DFT-HSE06 run on MgSiPAs in I212121 finished: cell volume per atom = 22.1 Å^3/atom
PET-OMat-S (machine-learned potential) run on MoW2N6 (molybdenum tungsten nitride) in C222 finished: cell volume per atom = 21.2 Å^3/atom
DFT-r2SCAN run on Au-In-Pd compound AuInPd in F-43m finished: cell volume per atom = 20.8 Å^3/atom
MS0 run on TaNbN2 (tantalum niobium nitride) in Cmc21 finished: cell volume per atom = 10.7 Å^3/atom